Computed values

At the HSE06 level, oxygen-vacancy–hydrogen complex near the interface of an amorphous ZrO$_{2}$ film on amorphous Al$_{2}$O$_{3}$ (in the amorphous ZrO$_{2}$, 1.8 Å away from interface 1) (remark: one site in one model; not checked against measurements) shows a binding energy (positive if bound) relative to interstitial H 5.8 Å into the amorphous ZrO2 (Fermi level at the CBM of amorphous ZrO2) of -0.17 eV.